## Ba3N [P63/mcm], Sr substituting for Ba, 1 in 18
DFT-PBEsol results
DOS near EF (about ±0.4 eV): 0.862 states/eV per atom

## zinc-blende aluminum monophosphide (110) [F-43m, No. 216], 9.7 Å slab
hybrid DFT (HSE06) results
theoretical band-gap energy: 1.7 eV
lab value: bulk AlP (zincblende, F-43m): band gap 2.45 eV (298 K, indirect)

## NbSSe [P63mc], sheet, 1 layer
DFT (LDA) results
remark: doubtful
E_vac − EF: 5.9 eV

## BAlAsSb (11-20) [P3m1, No. 156], 3.8 Å slab
DFT (LDA) results
IP: 5.3 eV